Computed values

With r2SCAN shifted to the HSE06 gap, we obtain for hexagonal RbTaSi3O9 [No. 188] an onset of direct absorption at 1 per μm of 6.04 eV, a calculated onset above band gap of 0.01 eV, an onset of direct absorption at 10 per μm of 6.23 eV, a direct absorption at 589 nm of 0.00 per μm and an efficiency of an ideal solar cell 0.5 μm thick by direct absorption of 0.0 %.
Calculations on monoclinic Bi6CoO8(SO4)2 [No. 5] with r2SCAN+U shifted to the HSE06 gap yield an onset of direct absorption at 1 per μm of 4.23 eV, a calculated onset above band gap of 0.72 eV, an onset of direct absorption at 10 per μm of 5.11 eV, a direct absorption at 589 nm of 0.00 per μm and an efficiency of an ideal solar cell 0.5 μm thick by direct absorption of 0.2 %.
Calculations on RbGaS2 [C2/c] with r2SCAN+rVV10 shifted to the HSE06 gap yield an onset of direct absorption at 1 per μm of 4.02 eV, a calculated onset above band gap of 0.17 eV, an onset of direct absorption at 10 per μm of 4.54 eV, a direct absorption at 589 nm of 0.00 per μm and an efficiency of an ideal solar cell 0.5 μm thick by direct absorption of 0.0 %.
Calculations on orthorhombic K4BaSi3O9 [No. 40] with r2SCAN shifted to the HSE06 gap yield an onset of direct absorption at 1 per μm of 6.66 eV, a calculated onset above band gap of 0.62 eV, an onset of direct absorption at 10 per μm of 7.74 eV, a direct absorption at 589 nm of 0.00 per μm and an efficiency of an ideal solar cell 0.5 μm thick by direct absorption of 0.0 %.
Calculations on monoclinic CaCr2O7 [No. 4] with r2SCAN shifted to the HSE06 gap yield an onset of direct absorption at 1 per μm of 3.75 eV, a calculated onset above band gap of 0.04 eV, an onset of direct absorption at 10 per μm of 4.21 eV, a direct absorption at 589 nm of 0.00 per μm and an efficiency of an ideal solar cell 0.5 μm thick by direct absorption of 0.4 %.
With r2SCAN+U shifted to the HSE06 gap, we obtain for triclinic Zn2MnNbO6 [No. 1] an onset of direct absorption at 1 per μm of 2.92 eV, a calculated onset above band gap of 0.29 eV, an onset of direct absorption at 10 per μm of 3.96 eV, a direct absorption at 589 nm of 0.00 per μm and an efficiency of an ideal solar cell 0.5 μm thick by direct absorption of 4.5 %.
With r2SCAN shifted to the HSE06 gap, we obtain for monoclinic FrTa(AsO4)2 [No. 12] an onset of direct absorption at 1 per μm of 5.13 eV, a calculated onset above band gap of 0.23 eV, an onset of direct absorption at 10 per μm of 5.80 eV, a direct absorption at 589 nm of 0.00 per μm and an efficiency of an ideal solar cell 0.5 μm thick by direct absorption of 0.0 %.
With r2SCAN+rVV10 shifted to the HSE06 gap, we obtain for LiNpSn2Cl8 [P-1] an onset of direct absorption at 1 per μm of 3.88 eV, a calculated onset above band gap of 0.60 eV, an onset of direct absorption at 10 per μm of 5.37 eV, a direct absorption at 589 nm of 0.00 per μm and an efficiency of an ideal solar cell 0.5 μm thick by direct absorption of 0.6 %.
Calculations on monoclinic C2H8INS [No. 14] with r2SCAN+rVV10 shifted to the HSE06 gap yield an onset of direct absorption at 1 per μm of 5.28 eV, a calculated onset above band gap of 0.16 eV, an onset of direct absorption at 10 per μm of 5.63 eV, a direct absorption at 589 nm of 0.00 per μm and an efficiency of an ideal solar cell 0.5 μm thick by direct absorption of 0.0 %.
With r2SCAN+U+rVV10 shifted to the HSE06 gap, we obtain for FeSO4·4H2O [P21/c] an onset of direct absorption at 1 per μm of 6.66 eV, a calculated onset above band gap of 2.30 eV, an onset of direct absorption at 10 per μm of 7.71 eV, a direct absorption at 589 nm of 0.00 per μm and an efficiency of an ideal solar cell 0.5 μm thick by direct absorption of 0.0 %.
With r2SCAN+U+rVV10 shifted to the HSE06 gap, we obtain for MnF4 [C2/c] an onset of direct absorption at 1 per μm of 3.87 eV, a calculated onset above band gap of 0.32 eV, an onset of direct absorption at 10 per μm of 5.35 eV, a direct absorption at 589 nm of 0.00 per μm and an efficiency of an ideal solar cell 0.5 μm thick by direct absorption of 0.4 %.
With r2SCAN+U+rVV10 shifted to the HSE06 gap, we obtain for tetragonal Cs3FeBr5 [No. 140] an onset of direct absorption at 1 per μm of 3.85 eV, a calculated onset above band gap of 0.35 eV, an onset of direct absorption at 10 per μm of 5.35 eV, a direct absorption at 589 nm of 0.00 per μm and an efficiency of an ideal solar cell 0.5 μm thick by direct absorption of 0.2 %.
With r2SCAN+rVV10 shifted to the HSE06 gap, we obtain for orthorhombic Cd(BrO3)2·2H2O [No. 19] an onset of direct absorption at 1 per μm of 5.92 eV, a calculated onset above band gap of 0.03 eV, an onset of direct absorption at 10 per μm of 6.14 eV, a direct absorption at 589 nm of 0.00 per μm and an efficiency of an ideal solar cell 0.5 μm thick by direct absorption of 0.0 %.
Calculations on monoclinic KCo2ScCl8 [No. 12] with r2SCAN+U+rVV10 shifted to the HSE06 gap yield an onset of direct absorption at 1 per μm of 4.30 eV, a calculated onset above band gap of 0.17 eV, an onset of direct absorption at 10 per μm of 4.74 eV, a direct absorption at 589 nm of 0.00 per μm and an efficiency of an ideal solar cell 0.5 μm thick by direct absorption of 0.0 %.
With r2SCAN shifted to the HSE06 gap, we obtain for monoclinic K6Cu2O5 [No. 12] an onset of direct absorption at 1 per μm of 2.82 eV, a calculated onset above band gap of 0.01 eV, an onset of direct absorption at 10 per μm of 3.42 eV, a direct absorption at 589 nm of 0.00 per μm and an efficiency of an ideal solar cell 0.5 μm thick by direct absorption of 3.7 %.
With r2SCAN shifted to the HSE06 gap, we obtain for monoclinic Gd5As2O10I [No. 12] an onset of direct absorption at 1 per μm of 4.10 eV, a calculated onset above band gap of 0.05 eV, an onset of direct absorption at 10 per μm of 4.30 eV, a direct absorption at 589 nm of 0.00 per μm and an efficiency of an ideal solar cell 0.5 μm thick by direct absorption of 0.0 %.
With r2SCAN+U shifted to the HSE06 gap, we obtain for MnSiO3 garnet an onset of direct absorption at 1 per μm of 4.96 eV, a calculated onset above band gap of 0.81 eV, an onset of direct absorption at 10 per μm of 6.78 eV, a direct absorption at 589 nm of 0.00 per μm and an efficiency of an ideal solar cell 0.5 μm thick by direct absorption of 0.0 %.
Calculations on trigonal NaGaUCl6 [No. 163] with r2SCAN+U shifted to the HSE06 gap yield an onset of direct absorption at 1 per μm of 3.04 eV, a calculated onset above band gap of 0.11 eV, an onset of direct absorption at 10 per μm of 3.84 eV, a direct absorption at 589 nm of 0.00 per μm and an efficiency of an ideal solar cell 0.5 μm thick by direct absorption of 2.5 %.
With r2SCAN+rVV10 shifted to the HSE06 gap, we obtain for HfI2Br2 [P2/c] an onset of direct absorption at 1 per μm of 3.36 eV, a calculated onset above band gap of 0.14 eV, an onset of direct absorption at 10 per μm of 3.77 eV, a direct absorption at 589 nm of 0.00 per μm and an efficiency of an ideal solar cell 0.5 μm thick by direct absorption of 1.8 %.
Calculations on orthorhombic BaB5O7F3 [No. 36] with r2SCAN shifted to the HSE06 gap yield an onset of direct absorption at 1 per μm of 9.19 eV, a calculated onset above band gap of 0.72 eV, an onset of direct absorption at 10 per μm of 9.68 eV, a direct absorption at 589 nm of 0.00 per μm and an efficiency of an ideal solar cell 0.5 μm thick by direct absorption of 0.0 %.
Calculations on monoclinic Na2Th(PO4)2 [No. 15] with r2SCAN shifted to the HSE06 gap yield an onset of direct absorption at 1 per μm of 6.97 eV, a calculated onset above band gap of 0.06 eV, an onset of direct absorption at 10 per μm of 7.14 eV, a direct absorption at 589 nm of 0.00 per μm and an efficiency of an ideal solar cell 0.5 μm thick by direct absorption of 0.0 %.
Calculations on orthorhombic C2Cl6 with r2SCAN+rVV10 shifted to the HSE06 gap yield an onset of direct absorption at 1 per μm of 6.45 eV, a calculated onset above band gap of 0.40 eV, an onset of direct absorption at 10 per μm of 6.73 eV, a direct absorption at 589 nm of 0.00 per μm and an efficiency of an ideal solar cell 0.5 μm thick by direct absorption of 0.0 %.
Calculations on monoclinic C22H14Br2F4N6O2Zn [No. 5] with r2SCAN+rVV10 shifted to the HSE06 gap yield an onset of direct absorption at 1 per μm of 3.35 eV, a calculated onset above band gap of 0.03 eV, an onset of direct absorption at 10 per μm of 3.51 eV, a direct absorption at 589 nm of 0.00 per μm and an efficiency of an ideal solar cell 0.5 μm thick by direct absorption of 1.9 %.
Calculations on KFe3(SO4)2(OH)6 [R-3m] with r2SCAN+U shifted to the HSE06 gap yield an onset of direct absorption at 1 per μm of 3.54 eV, a calculated onset above band gap of 0.28 eV, an onset of direct absorption at 10 per μm of 4.08 eV, a direct absorption at 589 nm of 0.00 per μm and an efficiency of an ideal solar cell 0.5 μm thick by direct absorption of 0.9 %.
With r2SCAN+rVV10 shifted to the HSE06 gap, we obtain for NH4Ga(NH3)F4 [C2/m] an onset of direct absorption at 1 per μm of 7.65 eV, a calculated onset above band gap of 0.32 eV, an onset of direct absorption at 10 per μm of 8.75 eV, a direct absorption at 589 nm of 0.00 per μm and an efficiency of an ideal solar cell 0.5 μm thick by direct absorption of 0.0 %.
Calculations on Li2BeSiO4 [Pc] with r2SCAN shifted to the HSE06 gap yield an onset of direct absorption at 1 per μm of 8.59 eV, a calculated onset above band gap of 0.55 eV, an onset of direct absorption at 10 per μm of 8.96 eV, a direct absorption at 589 nm of 0.00 per μm and an efficiency of an ideal solar cell 0.5 μm thick by direct absorption of 0.0 %.
Calculations on monoclinic AgPSe3F6 [No. 12] with r2SCAN+rVV10 shifted to the HSE06 gap yield an onset of direct absorption at 1 per μm of 3.10 eV, a calculated onset above band gap of 0.25 eV, an onset of direct absorption at 10 per μm of 3.38 eV, a direct absorption at 589 nm of 0.00 per μm and an efficiency of an ideal solar cell 0.5 μm thick by direct absorption of 3.6 %.
Calculations on tetragonal CsBaNpO4 [No. 107] with r2SCAN shifted to the HSE06 gap yield an onset of direct absorption at 1 per μm of 3.32 eV, a calculated onset above band gap of 0.54 eV, an onset of direct absorption at 10 per μm of 5.66 eV, a direct absorption at 589 nm of 0.00 per μm and an efficiency of an ideal solar cell 0.5 μm thick by direct absorption of 1.6 %.
With r2SCAN+U shifted to the HSE06 gap, we obtain for trigonal PbZnCoF6 [No. 163] an onset of direct absorption at 1 per μm of 5.42 eV, a calculated onset above band gap of 0.61 eV, an onset of direct absorption at 10 per μm of 6.27 eV, a direct absorption at 589 nm of 0.00 per μm and an efficiency of an ideal solar cell 0.5 μm thick by direct absorption of 0.0 %.
With r2SCAN shifted to the HSE06 gap, we obtain for tetragonal Y3Ge6N11 [No. 100] an onset of direct absorption at 1 per μm of 4.32 eV, a calculated onset above band gap of 0.28 eV, an onset of direct absorption at 10 per μm of 4.95 eV, a direct absorption at 589 nm of 0.00 per μm and an efficiency of an ideal solar cell 0.5 μm thick by direct absorption of 0.0 %.
Calculations on monoclinic Fr3GeS3 [No. 12] with r2SCAN+rVV10 shifted to the HSE06 gap yield an onset of direct absorption at 1 per μm of 3.06 eV, a calculated onset above band gap of 0.19 eV, an onset of direct absorption at 10 per μm of 3.27 eV, a direct absorption at 589 nm of 0.00 per μm and an efficiency of an ideal solar cell 0.5 μm thick by direct absorption of 3.6 %.
Calculations on monoclinic K3Sm2TbSe6 [No. 12] with r2SCAN+rVV10 shifted to the HSE06 gap (remark: 4f levels left out) yield an onset of direct absorption at 1 per μm of 3.36 eV, a calculated onset above band gap of 0.71 eV, an onset of direct absorption at 10 per μm of 3.48 eV, a direct absorption at 589 nm of 0.00 per μm and an efficiency of an ideal solar cell 0.5 μm thick by direct absorption of 1.5 %.